dried non-crystalline SiO2 with strained, surface-exposed Si and free OH at an areal density of 1.4 nm⁻², C atom (bonded to 3 H and Si; one of 3 alike) of intact adsorbed SiMe3(NEt2), surface coverage 0.69 nm⁻²
functional: r²SCAN+rVV10
remark: one small patch, and a learned potential made the glass; the surface is metastable, as it has a lower form
C–H bond length: 1.09 angstrom
C–Si bond length: 1.86 angstrom
height relative to the topmost heavy atom of the surface before adsorption: 1.5 angstrom